monoclinic Zr₂TiN₂ in C2/m by DFT-r2SCAN -> G 123 GPa, modulus of elasticity in tension 307 GPa
orthorhombic HfAsSe in Immm by r2SCAN+rVV10 -> G 76 GPa, modulus of elasticity in tension 186 GPa
CaSnTeO6 in P312 by DFT-r2SCAN -> G 55 GPa, modulus of elasticity in tension 141 GPa
rhombohedral Mg₈Al₁₅OsO₃₂ in R3̄m by DFT-r2SCAN -> G 102 GPa, modulus of elasticity in tension 261 GPa
rhombohedral Ba₁₆WGe₁₆Si₁₅ in R3 by DFT-r2SCAN -> G 31 GPa, modulus of elasticity in tension 77 GPa
sulvanite Cu₃NbTe₄ in P4̄3m by DFT-r2SCAN -> G 23 GPa, modulus of elasticity in tension 57 GPa
triclinic Hf₁₅WO₃₂ in P1 by DFT-r2SCAN -> G 119 GPa, modulus of elasticity in tension 304 GPa
orthorhombic La₄Pd₃Sn in Pmm2 by DFT-r2SCAN -> G 18 GPa, modulus of elasticity in tension 51 GPa
Sc2Zr2N3 in C2/m by DFT-r2SCAN -> G 116 GPa, modulus of elasticity in tension 285 GPa
tetragonal Zn₂TeSe in I4̄2d by DFT-r2SCAN -> G 28 GPa, modulus of elasticity in tension 71 GPa
tetragonal AuBe₁₅Ge₁₆P₃₂ in P4̄ by DFT-r2SCAN -> G 56 GPa, modulus of elasticity in tension 140 GPa
orthorhombic NbMo in Cmmm by DFT-r2SCAN -> G 71 GPa, modulus of elasticity in tension 192 GPa
cubic Ta₂ReTc in Fm3̄m by DFT-r2SCAN -> G 147 GPa, modulus of elasticity in tension 377 GPa
V20BeSi4C7 in Cmm2 by DFT-r2SCAN -> G 184 GPa, modulus of elasticity in tension 442 GPa
rhombohedral Au₂BiSb₃ in R3̄ by DFT-r2SCAN -> G 27 GPa, modulus of elasticity in tension 72 GPa
orthorhombic AgCdAsO₄ in Pnma by DFT-r2SCAN -> G 23 GPa, modulus of elasticity in tension 65 GPa
rhombohedral ScGa(BO₃)₂ in R3̄ by DFT-r2SCAN -> G 100 GPa, modulus of elasticity in tension 257 GPa
orthorhombic SrNdCuS₃ in Pnma by r2SCAN+rVV10 -> G 34 GPa, modulus of elasticity in tension 85 GPa
orthorhombic Cu₂CdIn₂Se₅ in C222₁ by DFT-r2SCAN -> G 21 GPa, modulus of elasticity in tension 57 GPa
tetragonal Ta₂B in I4/mcm by DFT-r2SCAN -> G 194 GPa, modulus of elasticity in tension 466 GPa
BiAs3 in R-3m by DFT-r2SCAN -> G 13 GPa, modulus of elasticity in tension 35 GPa
monoclinic Sr₅Ti₂N₆ in C2/c by DFT-r2SCAN -> G 31 GPa, modulus of elasticity in tension 81 GPa
γ-Nb4N3 in I4/mmm by DFT-PBEsol -> G 155 GPa, modulus of elasticity in tension 398 GPa
Co2Rh3 in R-3m by DFT-r2SCAN -> G 112 GPa, modulus of elasticity in tension 291 GPa